Computed values

When TiMgI4 [P2/m, #10] is calculated with r²SCAN+U+rVV10, the calculated VBM–CBM gap is 2.07 eV.
When Cr2ScNa3Te6 [C2/m, #12] is calculated with HSE06, the calculated VBM–CBM gap is 0.90 eV.